Calculated properties

HSE06 hybrid DFT gives Li2TeBr6 (#162) a theoretical smallest valence-to-conduction band separation at the same k-point of 2.89 eV, a theoretical E_g^SOC of 2.51 eV and a theoretical smallest direct gap including spin–orbit coupling (SOC) of 2.51 eV.

r2SCAN meta-GGA gives the Zr-Ag-Sn compound Zr2AgSn (#123) a 4d orbital population per Zr atom (occupied states) of 3.2, a normalized first moment of the occupied Zr 4d projected density of states about E_F of -1.62 eV, a 4d orbital population per Ag atom (occupied states) of 9.7, a normalized first moment of the occupied Ag 4d projected density of states about E_F of -5.14 eV, a 5s orbital population per Sn atom (occupied states) of 1.4 and a normalized first moment of the occupied Sn 5s projected density of states about E_F of -8.03 eV.